Q: What does r2SCAN give for As2 Ca1 O6 [P-31m, no. 162]?
A: The bulk modulus is 133 GPa.

Task: estimate the r2SCAN+rVV10 result for CdZnO2 [I-42d].
Answer: bulk modulus 130 GPa

Task: estimate the r2SCAN+rVV10 result for Cd1 F5 In1 O1 Zn1 [Cmmm, no. 65].
Answer: bulk modulus 114 GPa

Q: What does r2SCAN give for rhombohedral YOF?
A: The bulk modulus is 146 GPa.